1. orthorhombic ordered In0.25Al0.75As0.75Sb0.25 [Amm2, no. 38]: HSE06 computed energy gap 1.27 eV